DFT results

formula  space group  functional  result
SrSb2B4O12  C2/c  r2SCAN  n(Sb 5s) per atom summed over filled states 0.7; antimony 5s band centre (filled states only, valence band top at zero) -8.51 eV; n(Sb 5p) per atom summed over filled states 1.1; antimony 5p band centre (filled states only, valence band top at zero) -5.10 eV; n(B 2p) per atom summed over filled states 1.1; boron 2p band centre (filled states only, valence band top at zero) -4.52 eV
FePS  P21/c  r2SCAN  n(Fe 3d) per atom summed over filled states 7.0; iron 3d band centre (filled states only, valence band top at zero) -1.59 eV; n(P 3p) per atom summed over filled states 3.4; phosphorus 3p band centre (filled states only, valence band top at zero) -3.64 eV; n(S 3p) per atom summed over filled states 4.3; sulfur 3p band centre (filled states only, valence band top at zero) -4.89 eV
Co3YLa  Cmcm  r2SCAN  n(La 5d) per atom summed over filled states 2.4; E_F-referenced center of mass of the occupied La 5d partial DOS -2.38 eV; n(La 4f) per atom summed over filled states 0.2; E_F-referenced center of mass of the occupied La 4f partial DOS -1.75 eV; n(Y 4d) per atom summed over filled states 2.1; E_F-referenced center of mass of the occupied Y 4d partial DOS -1.83 eV
C14H10CuN6O4  Cc  r2SCAN+rVV10  n(Cu 3d) per atom summed over filled states 9.2; copper 3d band centre (filled states only, valence band top at zero) -2.39 eV; n(C 2p) per atom summed over filled states 2.6; carbon 2p band centre (filled states only, valence band top at zero) -5.47 eV; n(O 2p) per atom summed over filled states 4.7; oxygen 2p band centre (filled states only, valence band top at zero) -4.50 eV
MnVB2  Pnma  r2SCAN  n(V 3d) per atom summed over filled states 3.9; E_F-referenced center of mass of the occupied V 3d partial DOS -2.51 eV; n(Mn 3d) per atom summed over filled states 5.8; E_F-referenced center of mass of the occupied Mn 3d partial DOS -2.61 eV; n(B 2p) per atom summed over filled states 2.7; E_F-referenced center of mass of the occupied B 2p partial DOS -4.90 eV
HgK2Br4  Pbam  r2SCAN+rVV10  n(K 3p) per atom summed over filled states 6.0; potassium 3p band centre (filled states only, valence band top at zero) -12.22 eV; n(Hg 5d) per atom summed over filled states 10; mercury 5d band centre (filled states only, valence band top at zero) -5.58 eV; n(Br 4p) per atom summed over filled states 5.7; bromine 4p band centre (filled states only, valence band top at zero) -1.46 eV
C10H14MnN4O8  P-1  r2SCAN+rVV10  n(N 2p) per atom summed over filled states 3.0; nitrogen 2p band centre (filled states only, valence band top at zero) -5.81 eV; n(H 1s) per atom summed over filled states 0.5; hydrogen 1s band centre (filled states only, valence band top at zero) -8.17 eV
GaCd2CuS4  Cm  r2SCAN  n(Cu 3d) per atom summed over filled states 9.8; copper 3d band centre (filled states only, valence band top at zero) -1.48 eV; n(Cd 4d) per atom summed over filled states 10; cadmium 4d band centre (filled states only, valence band top at zero) -8.82 eV; n(Ga 4s) per atom summed over filled states 1.0; gallium 4s band centre (filled states only, valence band top at zero) -8.55 eV